DFT results

| Formula | Symmetry | Case | Theory | Remark | Result |
|---|---|---|---|---|---|
| Sr₂PtPd₃Ga₄ | P4̄m2 | Va_Pd× defect (4-fold site), 30-atom cell, from the pure elements | HSE06 | doubtful: it includes the strain energy of another functional's geometry | formation energy E_f 1.24 eV |
| CaTi₂In₃Ga | Fmm2 | - | PET-OMat-S (machine-learned potential) | - | polycrystalline transverse sound velocity 2.387 km/s; elastic Debye temperature θD 284.9 K |
| YCu₂Ga₂ | P4/nmm | (1 0 0) surface plane, 8.1 Å film | PET-OMat-S (machine-learned potential) | - | specific surface energy 1.24 J/m² |
| In₅Ga₃TeSe₇ | P3m1 | Te_Ga× defect (site 2 of 3), 48-atom cell | r2SCAN+D3(BJ) | - | computed widest DOS gap near the Fermi level EF 0.423 eV; computed gap between the highest occupied and lowest unoccupied levels 0.000 eV |
| Ti4Au4AlIn3 | Imm2 | - | SevenNet-0 (machine-learned potential) | - | Voigt–Reuss–Hill shear modulus 23.53 GPa; E_Hill 66.46 GPa; highest Γ-point phonon frequency of the simulation cell 268.5 cm⁻¹; mixing energy relative to TiAuAl and TiAuIn in the P63/mmc structure -7.067 meV atom⁻¹; Poisson's ratio (Hill) 0.412; aggregate compressional wave velocity VP 3.894 km/s |
| ScHfRhZn | F4̄3m | - | r2SCAN | - | a-axis length 6.546 angstrom |
| BaPdNiZn | R3m | - | r2SCAN+rVV10 | - | near-Fermi-level density of states (DOS, window half-width ≈ 0.2 eV) 0.511 states/eV per atom; average vF 5.472 10⁵ m/s |
| LaRhNiAl2 | P4/nmm | (100) surface, 4.3 Å film | MACE-MPA-0 (machine-learned potential) | - | specific surface energy 1.12 J/m² |
| TiVWMn | F4̄3m | (1 1 0) surface plane, 10.6 Å film | OFR2 | - | work function 4.55 eV |
| Fe₂Co₃Pd₃ | P3m1 | - | HISS | - | computed E_gap 0.00 eV |
| AgVO3 | P1 | Zn substituting for Ag (site 2 of 4), 1 in 8 | HSE06 | doubtful | computed widest DOS gap near the Fermi level EF 1.889 eV |
| BaSrPd2Zn2 | P-3m1 | - | PBEsol | - | near-Fermi-level density of states (DOS, window half-width ≈ 0.4 eV) 0.413 states/eV per atom |
| La₃Pt₂NiSn₃ | P6̄2m | (101̄0) surface plane, 19.7 Å film | HSEsol | - | near-Fermi-level density of states (DOS, window half-width ≈ 0.2 eV) 0.332 states/eV per atom |
| Cr3Si-type V₃Pt | - | - | PBEsol | - | near-Fermi-level density of states (DOS, window half-width ≈ 0.4 eV) 1.230 states/eV per atom |
| Ca2CdBi2 | Cmc21 | (100) surface, 9.5 Å film | HSE03+SOC | - | computed lowest direct bandgap 0.167 eV |
| Lu₂Ni₂In | P4/mbm | (1 0 0) surface plane, 3.6 Å film | HSE06 | - | computed E_gap 0.00 eV |
| Ca₃ZnIn₄N₄ | I4mm | - | PBEsol | - | enthalpy of formation -0.36 eV per atom |
| Ge₂SeTe | - | Li_Ge defect (3-fold site) in a sheet, 5.56% Li | HSE06 | - | computed widest DOS gap near the Fermi level EF 1.041 eV; computed gap between the highest occupied and lowest unoccupied levels 0.000 eV |
| ScNi5Ga7 | C2 | neutral Ni vacancy (next to 6 Ga and 4 Ni), 26-atom cell, from the pure elements | OFR2 | doubtful: it includes the strain energy of another functional's geometry | formation energy E_f 1.47 eV |
| Rb3AsS4 | I-43m | - | PBEsol | - | V/N 30.8 Å³/atom |
| ZnIn₂Se₂S₂ | Cmm2 | - | HSE06 | - | harmonic average of the effective mass of holes over crystal directions 0.411 m₀; mixing energy relative to ZnIn₂Se₄ and ZnIn₂S₄ in the P4̄2m structure 3.682 meV atom⁻¹ |
| Nb₃S₂ | I4/mmm | - | vdW-DF-C09 | - | near-Fermi-level density of states (DOS, window half-width ≈ 0.4 eV) 0.556 states/eV per atom |
| Ta2WMo8 | C2/m | - | PET-OMat-S (machine-learned potential) | - | lowest ω_opt(Γ) (< 0 if imaginary) 99.56 cm⁻¹ |
| CoPdNi4 | P4mm | - | r2SCAN | - | bulk modulus 209 GPa |
| BeCdZn₂S₄ | Cm | - | PBEsol | - | Voigt–Reuss–Hill shear modulus 30.38 GPa; E_Hill 80.35 GPa; Poisson's ratio (Hill) 0.322 |
| TaPdNiTe₃ | - | Va_Te× defect (next to 3 Pd and 1 Ta) in a sheet, 36-atom cell | HSE03 | doubtful | work function 4.65 eV |
| Ba₈V₇O₂₂ | R3̄m | Ti_V defect (site 4 of 4), 1 in 7 | r2SCAN | - | a-axis length 5.803 angstrom; cell parameter along the c axis 57.43 angstrom; average of the 4 shortest interatomic distances from the doping site 1.806 angstrom; ΔV_atom/V_atom 0.909 % |
| Cs₂LiMnH₆ | P3̄ | Mnᵢ× defect, 30-atom cell, from the pure elements | PBEsol | - | formation energy E_f 1.92 eV |
| BaSr₈Ca₄ | I4/m | - | optB88-vdW | - | near-Fermi-level density of states (DOS, window half-width ≈ 0.4 eV) 1.410 states/eV per atom |
| IrRh₂Pt | R3̄m | (112̄0) surface plane, 8.1 Å film | HSE12s | - | near-Fermi-level density of states (DOS, window half-width ≈ 0.2 eV) 1.023 states/eV per atom |
| IrRhNi₂Al₄ | P4/mmm | - | LDA | - | near-Fermi-level density of states (DOS, window half-width ≈ 0.2 eV) 0.404 states/eV per atom |
| Ta₂NbCN₂ | P3m1 | (112̄0) surface plane, 7.4 Å film | r2SCAN+SOC | - | near-Fermi-level density of states (DOS, window half-width ≈ 0.2 eV) 0.513 states/eV per atom |